ytterbium zinc chloride (YbZnCl5) [P-1]; DFT (r2SCAN); formation energy per atom -1.9 eV/atom
ZrSi6 [Cmcm]; DFT (r2SCAN); formation energy per atom -0.1 eV/atom
nickel gallium arsenide (Ni3GaAs3) [Pmn21]; r²SCAN+rVV10; formation energy per atom -0.3 eV/atom
barium zinc titanium nitride (BaZnTi2N4) [R3]; DFT (r2SCAN); formation energy per atom -1.2 eV/atom
copper hafnium oxide (Cu3HfO5) [P21]; DFT (r2SCAN); formation energy per atom -1.7 eV/atom
SnCdAg2Te2Se2 [Fmm2]; HSEsol; formation energy per atom -0.3 eV/atom
Ti4C [C2/m]; DFT (r2SCAN); formation energy per atom -0.4 eV/atom
AcSbS3 [C2/c]; r²SCAN+rVV10; formation energy per atom -1.4 eV/atom